{"compound": "interstitial-type O defect near the boundary of non-crystalline Al2O3 on non-crystalline InGaZnO4", "system": "2.3 Å into the amorphous Al2O3 from interface 1, bonded to 1 Al + 1 In + 1 O at charge +1, bonded to 2 Al + 1 In at charge -2", "method": "DFT-HSE06", "remark": "one site in one model; a metastable level; includes a wider rearrangement of the stack; the defect moves or rebonds away from this site; not converged with the cell's size; this method missed its lab check", "(-1/-2) charge transition level above the a-InGaZnO4 VBM [eV]": 1.41, "CTL (-1/-2) depth below the a-InGaZnO4 CBM [eV]": 1.21, "(-1/-2) charge transition level above the a-Al2O3 VBM [eV]": 1.10, "CTL (-1/-2) depth below the a-Al2O3 CBM [eV]": 4.34}
{"compound": "α-Al2O3(0001) (hydroxylated, bridging OH: 15.3 nm⁻²)", "system": "band of the bend of OH bonded to two Al (mixed with the bend of OH bonded to two Al and Hf; the lower in wavenumber of 2 such; 3 modes per cell) at the reacting site after the step O-H* + HfI4 → O-HfI3* + HI, simulation cell of 1.4 nm²", "method": "DFT-PBEsol", "remark": "such values missed their lab check in r2SCAN+rVV10; the product may have lower forms", "intensity-weighted centroid of the harmonic frequencies [cm^-1]": 810}
{"compound": "amorphous oxide of In and Zn in the atomic ratio 2:1", "system": "O atom (bonded to 1 In and 3 Zn; 3.61 Å from the defect) at an O vacancy holding two H (charge +2; as one H on metal and a hydroxyl; the missing O was bonded to 2 In and 2 Zn; nearest metals In at 2.0 Å, Zn at 2.1 Å, In at 2.7 Å, Zn at 3.3 Å and Zn at 3.4 Å)", "method": "DFT-r2SCAN", "remark": "such values missed their lab check; a learned potential made the glass", "electric quadrupole coupling constant C_Q of the O-17 nucleus [MHz]": 2.58, "quadrupolar asymmetry parameter η_Q": 0.89}
{"compound": "single Co adatom on a single pseudomorphic layer of Nb on Mo(110)", "method": "transition-state theory on PBEsol with r²SCAN+rVV10's prefactor", "remark": "not checked against measurements; functionals disagree on its spin; the added element's arrangement is assumed", "jump rate per path along the easiest diffusion direction at 25 °C [s⁻¹]": 1700, "jump rate per path along the easiest diffusion direction at 100 °C [s⁻¹]": 110000, "jump rate per path along the easiest diffusion direction at 250 °C [s⁻¹]": 1.3e+07, "jump rate per path along the easiest diffusion direction at 400 °C [s⁻¹]": 1.9e+08}
{"compound": "MgO", "space_group": "Fm-3m", "system": "B on Mg's site next to interstitial H, charge +2, Cs symmetry, local vibrational mode: the 6th highest of 7", "method": "DFT-r2SCAN", "mode kinetic energy fraction on the defect B": 0.57, "fraction of the mode's kinetic energy on an O atom 1.40 Å from the defect's B (largest fraction among 3 such atoms)": 0.07, "KE(O)/KE(mode) for O at 1.40 Å from defect B (2nd highest ratio of 3 such atoms)": 0.07, "proportion of the vibrational mode's kinetic energy carried by an O neighbour 1.40 Å away from the B of the defect (3rd greatest share of 3 such neighbours)": 0.07, "angle between ⟨111⟩ and the displacement of the defect B atom [deg]": 1}
{"compound": "the gas-phase dissociative electron attachment e⁻ + SiF3(SMe) → SiF3⁻ + SMe", "method": "PBE0-D3(BJ)//ωB97X-D3(BJ)", "remark": "not checked against measurements", "thermochemical threshold E_th(0 K) [eV]": 1.59}
{"compound": "beta-silicon nitride", "space_group": "P63/m", "system": "Ti_i defect, total magnetic moment 2 μB for q = +2 and 3 μB for q = +1", "method": "HISS", "remark": "such values missed their lab check", "vertical luminescence energy for conduction-band electron capture, initial defect charge +2 [eV]": 2.72, "vertical optical transition energy for electron ionization at q = +1 [eV]": 3.80, "vertical optical emission energy, defect to valence band, charge +1 before capture [eV]": 2.82, "vertical photoionization energy for hole emission from charge state +2 [eV]": 3.91}
{"compound": "SiF3–CH3 + HF·H3O⁺ (aqueous Si–C cleavage, low-k OSG cluster model)", "system": "with 3 extra water molecules treated explicitly, 1 mol L⁻¹ preassembled etchant, via an associative pathway", "method": "PBE0-D3(BJ)/SMD//B3LYP-D4", "remark": "this method missed its lab check; the change with temperature is unreliable", "log₁₀(k_TST/s⁻¹) per bond (80 °C, [preassociated etchant] = 1 M)": -11.2}
{"compound": "otherwise clean Si0.5Ge0.5(001)-2×1, strained to the lattice of Si (−2.0%)", "system": "reaction SiH2CH3* → SiH2* + CH3* (decomposition of an adsorbed fragment; the group's CH3 moves to a surface Si atom that is three or more bonds from its site, and its Si atom bonds to a surface Ge atom that is two bonds from its site) at the two atoms of one dimer (Si-SiH2CH3 and Si-H), 2.36 nm² cell", "method": "transition-state theory on rev-vdW-DF2//r²SCAN+rVV10", "remark": "r2SCAN+rVV10 missed its lab check on barriers; a state with two lone dangling bonds may have a lower, spin-polarized form; one random arrangement of the alloy", "log10[k(400 °C)/s⁻¹], starting from the first state of the path": 3.0, "log10[k(600 °C)/s⁻¹], starting from the first state of the path": 5.1, "log10[k(800 °C)/s⁻¹], starting from the first state of the path": 6.4, "log10[k(1000 °C)/s⁻¹], starting from the first state of the path": 7.3}
{"compound": "m-HfO2(-111) chlorinated to 9.2 Cl per nm²", "system": "ligand transfer Cl* + Hhfac → hfac* + HCl, which hands hfac to a top Hf atom (originally bonded to 4 O and 3 Cl), cell area 1.31 nm²", "method": "HSE06-D3(BJ)//r²SCAN+rVV10", "remark": "r2SCAN+rVV10 missed its lab check on barriers; a lower path may exist; includes the strain of a crowded layer; the saddle may be that of another motion", "intrinsic barrier from the adsorbed state [eV]": 1.42, "transition-state energy relative to the separated reactants [eV]": 0.89, "overall activation energy with desorption included, taken as the largest climb from any state to a later one [eV]": 1.42}
{"compound": "the reaction Ti(N(CH3)2)(NH)* → Ti(N(CH3)2)N* + H* on N/Ti-terminated TiN(100)", "method": "rev-vdW-DF2", "remark": "this method puts whole depositions too far uphill", "reaction energy with each species adsorbed separately [eV]": 0.86}
{"compound": "tetragonal (P42/nmc) ZrO2 co-doped with 3.12 at.% Ga and 3.12 at.% Ta (cation basis)", "system": "fully relaxed, single Zr30GaTaO64 SQS", "method": "r²SCAN+rVV10", "volume per cation [Å^3]": 33.50}
{"compound": "CoSi (cobalt monosilicide)", "space_group": "P213", "system": "freestanding (100) thin film (t = 0.44 nm), thickness: 8 atomic layers, termination on both faces: Co/Si cut 0.87 Å above the next Co/Si layer, temperature: 300 K, current direction: less conductive in-plane <100>", "method": "PBEsol + non-self-consistent spin-orbit coupling on rescaled r²SCAN geometries", "remark": "not checked against measurements; the relaxation wasn't fully converged; functionals differ widely on its moments", "width-normalized ballistic conductance [G₀/nm]": 1.90, "ballistic conductance per unit cross-sectional area [×10¹⁵ S/m²]": 0.336, "ratio of ballistic conductance per cross-sectional area to that of the bulk": 4.53, "bulk-normalized conductivity (CRTA, same τ as bulk)": 5.73}
{"compound": "non-crystalline Zn2SiO4", "system": "reaction Si-O + H2O → Si-OH + H-O of one molecule with one Si-O bond, attack on the Si of one SiO4 unit, at a 1.59 Å bond selected for a low-lying product, leaving O shared by 1 Si and 1 Zn at an angle of 145°", "method": "r²SCAN+rVV10", "remark": "this method missed its lab check on reaction energies; a learned potential made the glass; other bonds change too; the search is unsure in glasses with a metal; the molecule splits at another bond first", "overall reaction energy from the free gas molecule and guest-free glass to the product (negative if downhill) [eV]": -2.10}
{"compound": "gas-phase reaction TeH(iBu) → TeH + iBu", "method": "a collision-limit estimate on PBE0-D3(BJ)", "remark": "not checked against measurements; spin-orbit coupling is treated only roughly", "log₁₀ of the upper-bound high-pressure-limit rate coefficient in s⁻¹ at 200 °C": -5.5, "log₁₀ of the upper-bound high-pressure-limit rate coefficient in s⁻¹ at 300 °C": -1.4, "log₁₀ of the upper-bound high-pressure-limit rate coefficient in s⁻¹ at 400 °C": 1.5}
{"compound": "amorphous oxide of In and Ga in the atomic ratio 1:5", "system": "Ga atom (bonded to 4 O at 1.79 to 1.91 Å), non-defective cell, melt-quench realization 1", "method": "LAK on r²SCAN geometries", "remark": "such values missed their lab check; a learned potential made the glass", "C_Q (e²qQ/h) of ⁷¹Ga [MHz]": 23.1}
{"compound": "SiC", "space_group": "P63mc", "system": "(01-12) surface, 4H polytype, 16.5 Å slab, relaxed in the 1×1 cell, a cut that shares one atomic plane's atoms between the two sides, with C outermost on both sides, on one of the slab's two faces, for the Si atom 0.40 Å below the outermost atom", "method": "DFT-r2SCAN", "remark": "may depend on the slab's thickness", "vertical shift from the bulk lattice site (positive towards the vacuum) [angstrom]": 0.07, "magnitude of the lateral shift from the unrelaxed bulk position [angstrom]": 0.07, "q_Bader [e]": 2.46, "minimum Si-C distance [angstrom]": 1.769, "atomic magnetic moment [Bohr magnetons]": 0.00}
{"compound": "amorphous HfO2 film on amorphous In2O3", "system": "added F atom (bonded to 1 Hf at 2.09 Å and 2 In at 2.29 to 2.31 Å; 0.3 Å into the amorphous In2O3 from the interface) at an O vacancy with added 2 F (charge 0; 0.8 Å into the amorphous In2O3 from the interface) in a stack", "method": "r²SCAN ΔSCF on HSE06 geometries", "remark": "atoms' shifts narrowly missed their lab check; one small model of the interface", "F 1s core level to amorphous In2O3 VBM energy separation (calibrated to one measured peak) [eV]": 682.93}
{"compound": "w-AlN with 25% of the cation sites occupied by Mg and 25% by Hf (dopants in every other c-plane only)", "system": "supercell of Al24Mg12Hf12N48, σ_ij = 0 for all components", "method": "DFT-r2SCAN", "ε_⊥(0) relative to c at fixed strain": 9.74, "clamped static relative permittivity along the c axis": 11.67}
{"compound": "the gas-phase dissociative electron attachment e⁻ + MgCl(NHMe) → Mg(NHMe)⁻ + Cl", "method": "B2GP-PLYP-D3(BJ)//ωB97X-D3(BJ)", "remark": "not checked against measurements", "thermochemical threshold E_th(0 K) [eV]": 3.79}
{"compound": "acetic acid adsorbed on amorphous Si2N2O with 1.7 NH2, 3.4 OH and 3.4 NH per nm²", "system": "non-dissociative adsorption, θ = 0.85 nm⁻²", "method": "ωB97M-V//r²SCAN+rVV10", "remark": "not checked against measurements; one small patch, and a learned potential made the glass; the surface is metastable, as it has a lower form", "adsorption energy, negative when adsorption is favourable [eV]": -0.97}
{"compound": "the aqueous cleavage of the B-F bond of [B(OH)F2-F]⁻ by OH⁻", "system": "3 further explicit waters, etchant at 1 mol/L, dissociative path", "method": "DLPNO-CCSD(T)/CBS//B3LYP-D4 plus ωB97M-V/SMD solvation", "remark": "this method missed its lab check; continuum solvation is poor at so high a charge", "Δ‡G at 25 °C (greatest increase from the reactants or any preceding local minimum) [kJ mol⁻¹]": 91.3, "base-10 logarithm of the per-bond Eyring rate in s⁻¹ at 25 °C and an etchant concentration of 1 mol L⁻¹": -3.2}
{"compound": "Hf0.5Zr0.5O2 (Pca2₁) doped with Ti at 6.25% of the cation sublattice", "system": "(111)-oriented film at -1% biaxial strain, single Hf15Zr15Ti2O64 special quasirandom structure", "method": "DFT-PBEsol", "remark": "not checked against measurements", "tr(ε^S)/3 (static, relative)": 25.3, "out-of-plane static dielectric constant at fixed strain": 26.2, "direction-averaged optical permittivity": 5.48, "ε_11^S (static, a = long axis)": 22.3, "ε_22(0), electronic plus ionic, at fixed strain": 27.9, "low-frequency dielectric constant along [001], the polar axis, at constant strain": 25.6}
{"compound": "Gd-doped polar orthorhombic HfO2 (Pca2₁) with Gd on 6.25% of cation sites and charge-compensating vacancies on 1.56% of O sites", "system": "mechanically free, single SQS configuration Hf30Gd2O63, uniform polarization flip, spacer layers turn polar and polar layers turn into spacers", "method": "DFT-r2SCAN", "remark": "the same calculation in r2SCAN+rVV10 missed its lab check; another path to the same state is lower; real films switch at far lower fields", "intrinsic coercive field for forward switching, from the steepest slope of the energy path [MV/cm]": 13.3, "backward intrinsic coercive field (maximum-slope estimate from the switching path) [MV/cm]": 11.0}